When a (110)-oriented surface of tetragonal Zr2PdAl in P4/mmm (slab thickness = 6.4 Å) is calculated with HSE06, the mean density of states in a window of roughly ±0.2 eV centred on EF is 0.571 states/eV per atom.